Computed values

DFT (PBEsol) predicts that the (11-20) surface of Sc3C (R-3m) (6.5 Å film) has a mean density of states in a window of roughly ±0.2 eV centred on EF of 1.149 states/eV per atom.

DFT-LDA gives the (001) surface of rocksalt ScAs (t_film = 8.1 Å) a mean density of states in a window of roughly ±0.2 eV centred on EF of 0.133 states/eV per atom.

r2SCAN+rVV10 gives Ti5In2Bi (No. 139) a mean density of states in a window of roughly ±0.2 eV centred on EF of 0.784 states/eV per atom.

DFT (r2SCAN) gives the (010) surface of TiMoAl2 (No. 44) (t_film = 8.4 Å) a mean density of states in a window of roughly ±0.2 eV centred on EF of 0.672 states/eV per atom.

hybrid DFT (HSE06) gives Ta2W5 (No. 166) a mean density of states in a window of roughly ±0.2 eV centred on EF of 0.315 states/eV per atom.

DFT (r2SCAN) gives PdAuIn2 (Fm-3m) a mean density of states in a window of roughly ±0.2 eV centred on EF of 0.235 states/eV per atom and an average Fermi velocity of 12.03 10⁵ m/s.

r2SCAN+SOC gives V4N2PAs (No. 187) a mean density of states in a window of roughly ±0.2 eV centred on EF of 0.661 states/eV per atom.

DFT (r2SCAN) gives a slab model of the (110) surface of Hf5RuRh4 (~9 Å thick, outermost Rh replaced by Cu) a mean density of states in a window of roughly ±0.2 eV centred on EF of 0.963 states/eV per atom.

SG4 gives the (100) surface of TaNbNi (Fddd) (6.3 Å film) a mean density of states in a window of roughly ±0.2 eV centred on EF of 1.230 states/eV per atom.

optB88-vdW gives the (11-20) surface of Ti2Ir3Sn2 (No. 160) (t_film = 11.0 Å) a mean density of states in a window of roughly ±0.2 eV centred on EF of 0.416 states/eV per atom.

DFT-LDA predicts that the (110) surface of YZrCo2 (P4/mmm) (9.0 Å film) has a mean density of states in a window of roughly ±0.2 eV centred on EF of 0.872 states/eV per atom.

DFT (r2SCAN) predicts that the (11-20) surface of WMo3Ru4 (P-6m2) (6.9 Å film) (remark: doubtful) has a mean density of states in a window of roughly ±0.2 eV centred on EF of 1.101 states/eV per atom.

r2SCAN+rVV10 gives Cr3Mn4 (I4/mmm) a mean density of states in a window of roughly ±0.2 eV centred on EF of 1.063 states/eV per atom.

r2SCAN+SOC predicts that the (010) surface of Sr8RhAu2 (No. 12) (t_film = 9.6 Å) has a mean density of states in a window of roughly ±0.2 eV centred on EF of 0.580 states/eV per atom.

hybrid DFT (HSE06) predicts that the (110) surface of Fe2Co (No. 139) (t_film = 7.9 Å) (remark: doubtful: the cells may be in different spin or electronic states, so their differences needn't come from the stated change) has a mean density of states in a window of roughly ±0.2 eV centred on EF of 0.339 states/eV per atom, a spin polarisation in the vicinity of the Fermi level of -26.52 % and a maximum local spin moment of 3.266 μ_B.

hybrid DFT (HSE06) predicts that the (010) surface of LaCo2Ga5 (Immm) (10.2 Å film) has a mean density of states in a window of roughly ±0.2 eV centred on EF of 0.357 states/eV per atom.

HSEsol predicts that the (001) surface of TaPt2 (No. 139) (t_film = 8.4 Å) has a mean density of states in a window of roughly ±0.2 eV centred on EF of 0.659 states/eV per atom.

DFT-LDA predicts that the (100) surface of LaRuSn3 (No. 107) (t_film = 4.7 Å) (remark: doubtful) has a mean density of states in a window of roughly ±0.2 eV centred on EF of 0.617 states/eV per atom.

DFT (PBEsol) predicts that K2NiF4-type K2CoF4 has a mean density of states in a window of roughly ±0.2 eV centred on EF of 0.693 states/eV per atom, a spin polarisation in the vicinity of the Fermi level of -99.96 % and a maximum local spin moment of 2.615 μ_B.

AM05 predicts that the (11-20) surface of BaSr2Ca4 (P3m1) (6.0 Å film) has a mean density of states in a window of roughly ±0.2 eV centred on EF of 0.940 states/eV per atom.

DFT (r2SCAN) predicts that the (100) surface of PdZrSb2 (P4/nmm) (6.3 Å film) (remark: doubtful) has a mean density of states in a window of roughly ±0.2 eV centred on EF of 0.534 states/eV per atom.

DFT (PBEsol) gives ScVFe2 (No. 123) a mean density of states in a window of roughly ±0.2 eV centred on EF of 0.591 states/eV per atom.

r2SCAN+rVV10 gives the (100) surface of CoPt4Ni4 (No. 139) (t_film = 15.8 Å) a mean density of states in a window of roughly ±0.2 eV centred on EF of 0.933 states/eV per atom, a spin polarisation in the vicinity of the Fermi level of -61.67 % and a maximum local spin moment of 2.228 μ_B.

WC gives In2TeSe (R-3m) a mean density of states in a window of roughly ±0.2 eV centred on EF of 0.492 states/eV per atom and an average Fermi velocity of 7.959 10⁵ m/s.